Calculated properties

Task: estimate the LAK on r2SCAN geometries result for a Ga atom (bonded to 4 O; 3.50 Å from the defect) at interstitial H (charge -1; as a hydroxyl; nearest metals Ga at 2.4 Å, Zn at 2.5 Å, Zn at 2.5 Å, Zn at 2.9 Å and Ga at 3.1 Å) in low-density a-InGaZnO4 (ρ = 5.53 g/cm³) (remark: such values missed their lab check; a learned potential made the glass; it may ionize in a larger cell; metals trap two of the electrons, and in HSE06 such forms are almost never as stable as charge +1; includes a lasting rearrangement of the glass).
Answer: quadrupole interaction constant C_Q of the ⁷¹Ga nucleus 15.8 MHz

Task: estimate the r2SCAN with semicore states result for a Ga atom (bonded to 4 O at 1.79 to 1.97 Å) in amorphous Ga2O3 (a-Ga2O3) (quenched sample no. 2, free of defects) (remark: such values missed their lab check; a learned potential made the glass).
Answer: quadrupole interaction constant C_Q of the ⁷¹Ga nucleus 37.5 MHz

Q: What does HSE06 on r2SCAN geometries give for a Ga atom (bonded to 5 O at 1.90 to 2.02 Å) in a-InGaZnO (In:Ga:Zn = 2:3:1) (quenched sample no. 2, free of defects) (remark: such values missed their lab check; a learned potential made the glass)?
A: The quadrupole interaction constant C_Q of the ⁷¹Ga nucleus is 16.4 MHz.

Q: What does r2SCAN with semicore states give for a Ga atom (bonded to 4 O at 1.82 to 1.89 Å) (the higher in coupling of 2 such) in amorphous ternary oxide containing indium and gallium in a mole ratio of 1 to 1 (quenched sample no. 1, free of defects) (remark: such values missed their lab check; a learned potential made the glass)?
A: The quadrupole interaction constant C_Q of the ⁷¹Ga nucleus is 14.6 MHz.

Q: What does LAK on r2SCAN geometries give for a Ga atom (bonded to 5 O; 3.51 Å from the defect) at an O vacancy (charge +2; the missing O was bonded to 2 In and 1 Zn; nearest metals In at 2.2 Å, In at 2.5 Å, Zn at 2.7 Å, Ga at 3.4 Å and Ga at 3.5 Å) in amorphous In-Ga-Zn oxide (In:Ga:Zn = 1:3:2) (remark: such values missed their lab check; a learned potential made the glass; includes a lasting rearrangement of the glass)?
A: The quadrupole interaction constant C_Q of the ⁷¹Ga nucleus is -9.8 MHz.

Q: What does HSE06 on r2SCAN geometries give for a Ga atom (bonded to 4 O; 3.23 Å from the defect) at interstitial H (charge +1; as a hydroxyl; nearest metals In at 2.5 Å, Zn at 2.5 Å, In at 2.7 Å, In at 2.7 Å and Zn at 2.7 Å) in amorphous In-Ga-Zn oxide (In:Ga:Zn = 1:1:2) (remark: such values missed their lab check; a learned potential made the glass)?
A: The quadrupole interaction constant C_Q of the ⁷¹Ga nucleus is 10.0 MHz.

Q: What does r2SCAN with semicore states give for a Ga atom (bonded to 4 O at 1.82 to 1.87 Å) in a-InGaZnO (In:Ga:Zn = 3:1:2) (quenched sample no. 3, free of defects) (remark: such values missed their lab check; a learned potential made the glass)?
A: The quadrupole interaction constant C_Q of the ⁷¹Ga nucleus is 15.4 MHz.

Q: What does HSE06 on r2SCAN geometries give for a Ga atom (bonded to 5 O; 3.85 Å from the defect) at interstitial H (charge -1; as H on metal; nearest metals Ga at 1.7 Å, Zn at 1.7 Å, Ga at 2.5 Å, Zn at 2.7 Å and Ga at 3.0 Å) in a-InGaZnO (In:Ga:Zn = 1:2:1) (remark: such values missed their lab check; a learned potential made the glass; usually not the lowest form at this charge; includes a lasting rearrangement of the glass)?
A: The quadrupole interaction constant C_Q of the ⁷¹Ga nucleus is -10.9 MHz.

Q: What does LAK on r2SCAN geometries give for a Ga atom (bonded to 4 O at 1.79 to 1.89 Å) in amorphous ternary oxide containing indium and gallium in a mole ratio of 1 to 5 (quenched sample no. 2, free of defects) (remark: such values missed their lab check; a learned potential made the glass)?
A: The quadrupole interaction constant C_Q of the ⁷¹Ga nucleus is -21.6 MHz.

Task: estimate the r2SCAN with semicore states result for a Ga atom (bonded to 5 O at 1.86 to 2.13 Å) (the higher in coupling of 2 such) in amorphous In-Ga-Zn oxide (In:Ga:Zn = 2:2:1) (defect-free, quenched sample 5) (remark: such values missed their lab check; a learned potential made the glass).
Answer: quadrupole interaction constant C_Q of the ⁷¹Ga nucleus 12.5 MHz

Q: What does LAK on r2SCAN geometries give for a Ga atom (bonded to 4 O; 3.75 Å from the defect) at interstitial H (charge -1; as a hydroxyl; nearest metals Zn at 2.4 Å, Zn at 2.5 Å, Zn at 2.6 Å, Zn at 2.8 Å and Ga at 2.8 Å) in amorphous ternary oxide containing gallium and zinc in a mole ratio of 2 to 1 (remark: such values missed their lab check; a learned potential made the glass; metals trap two of the electrons, and in HSE06 such forms are almost never as stable as charge +1; includes a lasting rearrangement of the glass)?
A: The quadrupole interaction constant C_Q of the ⁷¹Ga nucleus is 13.9 MHz.

Q: What does HSE06 on r2SCAN geometries give for a Ga atom (bonded to 4 O; 3.61 Å from the defect) at an O vacancy (charge 0; the missing O was bonded to 1 Ga and 3 Zn; nearest metals Ga at 1.6 Å, Zn at 1.8 Å, Zn at 2.5 Å, Zn at 2.7 Å and Ga at 3.6 Å) in amorphous ternary oxide containing gallium and zinc in a mole ratio of 1 to 1 (remark: such values missed their lab check; a learned potential made the glass)?
A: The quadrupole interaction constant C_Q of the ⁷¹Ga nucleus is 26.9 MHz.

Q: What does r²SCAN give for a Ga atom (bonded to 5 O; 3.77 Å from the defect) at interstitial H (charge -1; as H on metal; nearest metals Ga at 1.5 Å, Ga at 2.0 Å, Ga at 3.2 Å, Zn at 3.3 Å and Ga at 3.6 Å) in amorphous ternary oxide containing gallium and zinc in a mole ratio of 5 to 1 (remark: such values missed their lab check; a learned potential made the glass; usually not the lowest form at this charge; includes a lasting rearrangement of the glass; the sign means little, as η is near 1)?
A: The quadrupole interaction constant C_Q of the ⁷¹Ga nucleus is 12.2 MHz and the asymmetry ηQ of the quadrupole coupling tensor is 0.91.

Task: estimate the LAK on r2SCAN geometries result for a Ga atom (bonded to 5 O at 1.83 to 2.03 Å) in amorphous ternary oxide containing indium and gallium in a mole ratio of 2 to 1 (quenched sample no. 1, free of defects) (remark: such values missed their lab check; a learned potential made the glass).
Answer: quadrupole interaction constant C_Q of the ⁷¹Ga nucleus 6.6 MHz

Task: estimate the r²SCAN result for a Ga atom (bonded to 4 O; 3.99 Å from the defect) at an O vacancy (charge 0; the missing O was bonded to 2 In and 2 Ga; nearest metals Ga at 1.5 Å, In at 1.9 Å, In at 2.3 Å, Ga at 2.5 Å and Ga at 3.4 Å) in amorphous In-Ga oxide (In:Ga = 1:2) (remark: such values missed their lab check; a learned potential made the glass).
Answer: quadrupole interaction constant C_Q of the ⁷¹Ga nucleus 15.9 MHz and asymmetry ηQ of the quadrupole coupling tensor 0.48

Task: estimate the HSE06 on r2SCAN geometries result for a Ga atom (bonded to 4 O; 2.38 Å from the defect) at interstitial H (charge -1; as a hydroxyl; nearest metals Ga at 2.4 Å, In at 2.4 Å, In at 2.7 Å, Ga at 2.9 Å and In at 2.9 Å) in a-InGaZnO (In:Ga:Zn = 5:1:3) (remark: such values missed their lab check; a learned potential made the glass; the structure isn't a minimum in HSE06; metals trap two of the electrons, and in HSE06 such forms are almost never as stable as charge +1; includes a lasting rearrangement of the glass).
Answer: quadrupole interaction constant C_Q of the ⁷¹Ga nucleus 17.4 MHz

Task: estimate the HSE06 on r2SCAN geometries result for a Ga atom (bonded to 4 O; 3.10 Å from the defect) at interstitial H (charge +1; as a hydroxyl; nearest metals Zn at 2.5 Å, Zn at 2.5 Å, In at 2.6 Å, Zn at 2.7 Å and In at 2.7 Å) in a-InGaZnO (In:Ga:Zn = 1:1:4) (remark: such values missed their lab check; a learned potential made the glass; includes a lasting rearrangement of the glass).
Answer: quadrupole interaction constant C_Q of the ⁷¹Ga nucleus 10.1 MHz

Task: estimate the LAK on r2SCAN geometries result for a Ga atom (bonded to 4 O; 3.98 Å from the defect) at an O vacancy (charge +2; the missing O was bonded to 1 In and 2 Ga; nearest metals In at 2.0 Å, Ga at 2.6 Å, Ga at 2.7 Å, Zn at 3.1 Å and Zn at 3.3 Å) in a-InGaZnO (In:Ga:Zn = 2:1:1) (remark: such values missed their lab check; a learned potential made the glass).
Answer: quadrupole interaction constant C_Q of the ⁷¹Ga nucleus -24.8 MHz